Computed values

| Formula | Space group | System | Method | Result |
|---|---|---|---|---|
| selenium | C2/m | external pressure of 2 GPa | rVV10 | min. optical phonon freq. at Γ (imag. as negative) 23.18 1/cm |
| Ca₂CuSi | Fm3̄m | - | TM | ΔE_f -0.19 eV per atom |